Calculated properties

Within revTPSS, Zr3Si3N8 [R3] is found to have a computed Eg^dir of 2.566 eV.
Within revPBE, Hf2ZrTiO8 [P-4m2] (biaxial ε∥ = +2.4%, (001) plane) is found to have a computed Eg^dir of 2.477 eV.